Computed values

At the BEEF-vdW level, ZrAuIn(10-10) [P-62m] (film thickness 18.7 Å) (remark: doubtful: it includes the strain energy of another functional's geometry) shows a γ_surf of 1.3 J/m².
According to PET-OMAD-S (machine-learned potential), Nb8Pd(001) [Fmmm] (film thickness 13.7 Å) has a γ_surf of 2.4 J/m².
At the EAM (force field) level, Fe4Ni3 [R3m] shows a Voigt–Reuss–Hill shear modulus of 51.38 GPa, a Young's modulus (Voigt–Reuss–Hill average) of 139.8 GPa, a ν (Hill average) of 0.360, a polycrystalline longitudinal elastic wave velocity vl of 5.217 km s⁻¹, a polycrystalline transverse sound velocity of 2.438 km s⁻¹ and a Debye temperature (elastic) of 367.9 K.
According to PET-OMat-S (machine-learned potential), Pt3Cu(11-20) [R-3m] (film thickness 4.1 Å) has a γ_surf of 1.9 J/m².
At the MS1 level, Ru4Co5 [I4/mmm] shows a total magnetic moment per atom of 1.1 μB/atom.
At the DFT-HSE06 level, Ca2YGa6 [P6/mmm] shows a calculated energy gap of 0.0 eV.
According to DFT-r2SCAN, an In_Ni^0 center (next to 8 Ni and 4 V) in VNi6In [P4/mmm] (32-site supercell) has a mean outward displacement of first-shell atoms from the defect site of 0.101 Å and a max. displacement of host atoms of 0.135 Å.
According to DFT (LDA), the (100) surface of Hf2CuGe2 [C2/m] (8.9 Å film) (remark: doubtful: it includes the strain energy of another functional's geometry) has a γ_surf of 2.1 J/m².